Computed values

compound & symmetry & functional & compression modulus [GPa] \\
\hline
Mg₂Ni₂₀GeB₆ & Fm-3m & r²SCAN & 218 \\
TlBi₃Te₂I₆ & R-3m & r2SCAN+rVV10 & 11 \\